| Compound | System | Functional | Remark | Initial-state part of the S 2p shift (relative to the same atom without the defect) [eV] | Final-state (screening) part of the S 2p shift (relative to the same atom without the defect) [eV] |
|---|---|---|---|---|---|
| a-SiO2/ML-MoS2 | S atom (bonded to 3 Mo at 2.37 to 2.38 Å; 2.8 Å from the defect's centre; 1.5 Å into the monolayer MoS2 from the interface) at an S vacancy with added 2 F (charge -1; spin moment 1 μB; 0.7 Å into the monolayer MoS2 from the interface) in a stack | PBEsol ΔSCF on HSE06+D3(BJ) geometries | atoms' shifts narrowly missed their lab check; one small model of the interface; includes a wider rearrangement of the stack; atoms move off their sites | -0.30 | 0.00 |